Crystal, Symmetry, Case, Theory, Remark, Core-level B 1s binding-energy shift (relative to the perfect crystal) [eV]
BN, F-43m, "Be_B-V_N pair, charge +2, atom: B with 3 N at 1.46 to 1.47 Å, 1.9 Å from the defect", PBEsol ΔSCF on r2SCAN geometries, "such values missed their lab check, which had only other elements; less sure, as charge may have moved towards the hole", 1.64